Computed values

compound & space group & system & method & remark & surface energy [J/m²] \\
\hline
(101)-oriented cupric oxide surface & P4_2/mmc, tetragonal & film thickness 7.7 Å & DFT (r2SCAN) & doubtful: it includes the strain energy of another functional's geometry & 0.86 \\
W6Mo & R-3 & (11-20) surface, 11.9 Å film & DFT (PBE) & - & 3.55 \\
(001)-oriented GaPd2 surface & Pnma, orthorhombic & film thickness 15.6 Å & DFT (PBEsol) & - & 1.70 \\
Ga3PAs2 & P3m1 & (11-20) surface, 3.9 Å film & DFT (PBE) & - & 0.47 \\
HfRh3 & Pm-3m & (111) surface, 9.0 Å film & DFT (r2SCAN) & - & 2.31 \\
(110)-oriented AlCuNi2 surface & Pmm2, orthorhombic & film thickness 6.2 Å & DFT (PBE) & doubtful: it includes the strain energy of another functional's geometry & 1.37 \\
zinc-blende ZnS & F-43m & (110) surface, 9.6 Å film & DFT (r2SCAN) & doubtful: it includes the strain energy of another functional's geometry & 0.54 \\
(101)-oriented ditungsten boride surface & I4/mcm, tetragonal & film thickness 5.4 Å & PET-MAD-S 1.6 (machine-learned potential) & - & 3.55 \\
(100)-oriented GeSc2Te4 surface & I-4m2, tetragonal & film thickness 8.7 Å & PET-MAD-S 1.6 (machine-learned potential) & - & 0.26 \\
W2MoSi6 & C2/m & (100) surface, 5.9 Å film & DFT (LDA) & doubtful: it includes the strain energy of another functional's geometry & 2.92 \\
(010)-oriented CoGe3Pd2Ti3 surface & Amm2, orthorhombic & film thickness 22.9 Å & PET-OMat-S (machine-learned potential) & - & 1.80 \\
Fe4Ni3 & C2/m & (110) surface, 11.8 Å film & MACE-MPA-0 (machine-learned potential) & - & 2.31 \\
(110)-oriented LiMgSn surface & F-43m, cubic & film thickness 9.0 Å & DFT (LDA) & doubtful: it includes the strain energy of another functional's geometry & 0.55 \\
InN & F-43m & (110) surface, 7.1 Å film & DFT (PBEsol) & - & 1.45 \\
(001)-oriented InS2Se2Ta surface & P2_1/c, monoclinic & film thickness 9.5 Å & DFT (r2SCAN) & - & 0.08 \\
(0001)-oriented Na3As-type rubidium arsenide surface & P6_3/mmc, hexagonal & film thickness 16.3 Å & DFT (LDA) & doubtful: it includes the strain energy of another functional's geometry & 0.25 \\
Ta2O5 & Cmmm & (010) surface, 13.1 Å film & DFT (PBE) & - & 0.59 \\
(010)-oriented CoFe surface & P2_1/m, monoclinic & film thickness 11.8 Å & WC & doubtful: it includes the strain energy of another functional's geometry & 2.66 \\
(11-20)-oriented Hg3SeTe4Zn2 surface & R3m, rhombohedral & film thickness 8.8 Å & r2SCAN+D4 & doubtful: it includes the strain energy of another functional's geometry & 0.20 \\
(110)-oriented HfPtSi surface & Pnma, orthorhombic & film thickness 6.7 Å & DFT (r2SCAN) & doubtful: it includes the strain energy of another functional's geometry & 2.25 \\
(110)-oriented chalcopyrite copper gallium diselenide surface & - & film thickness 13.8 Å & DFT (r2SCAN) & doubtful: it includes the strain energy of another functional's geometry & 0.43 \\
(001)-oriented Mo2Si6W surface & C222, orthorhombic & film thickness 6.5 Å & PET-OMAD-S (machine-learned potential) & - & 1.96 \\
(100)-oriented h-Al2Ti surface & - & film thickness 5.9 Å & DFT (PBEsol) & - & 1.90 \\
(100)-oriented B2MgS6Sr2 surface & C2/m, monoclinic & film thickness 14.5 Å & RPBE & doubtful: it includes the strain energy of another functional's geometry & 0.29 \\
NaGeN & P63mc & (11-20) surface, 9.3 Å film & PET-OMat-S (machine-learned potential) & - & 0.66 \\
(11-20)-oriented CuPt-ordered AsIn2Sb surface & R3m, rhombohedral & film thickness 6.8 Å & MACE-MPA-0+D3(BJ) (machine-learned potential) & - & 0.60 \\
(10-10)-oriented MgO2Zn surface & R-3m, rhombohedral & film thickness 5.3 Å & MACE-MPA-0 (machine-learned potential) & - & 1.40 \\
(100)-oriented wurtzite-derived magnesium germanium nitride surface & - & film thickness 8.2 Å & DFT (PBE) & doubtful: it includes the strain energy of another functional's geometry & 1.62 \\
(11-20)-oriented CGe4Si3 surface & R3m, rhombohedral & film thickness 3.7 Å & PET-OMat-S (machine-learned potential) & - & 0.56 \\
(010)-oriented As2Ga4PSb surface & Cm, monoclinic & film thickness 8.2 Å & DFT (PBE) & - & 0.49 \\
zinc-blende CuCl & F-43m & (110) surface, 13.4 Å film & DFT (PBE) & doubtful: the cells may differ in a second way, such as a distortion that only some of them made, so their differences needn't come from the stated change & -0.12 \\
(11-20)-oriented CHfNNb surface & R3m, rhombohedral & film thickness 7.9 Å & rev-vdW-DF2 & doubtful: it includes the strain energy of another functional's geometry & 3.44 \\